Computed values

- Mg2CrSbO6 (space group P21/m): r2SCAN+U effective mass of holes in the b direction 1.6 m0, m* of holes at 2° from the c-axis 7.9 m0, hole effective mass m$_h$* at 2° from the (100) normal 24 m0
- Sn$_2$LaLi (space group Cmcm): DFT-r2SCAN density of states at the Fermi energy including spin-orbit interaction 0.26 per eV per atom
- Cu$_5$Sc$_6$ (space group Immm): DFT-r2SCAN product of resistivity and electron mean free path along the least favourable axis 38.6 ×10⁻¹⁶ Ω m²
- Pt$_4$Y$_3$Ca$_2$ (space group P2$_1$/c): DFT-r2SCAN 4d-projected electron count per Y site in the occupied bands 2.1, occupied Y 4d band center relative to the Fermi level -2.76 eV, 5d-projected electron count per Pt site in the occupied bands 9.2, occupied Pt 5d band center relative to the Fermi level -3.37 eV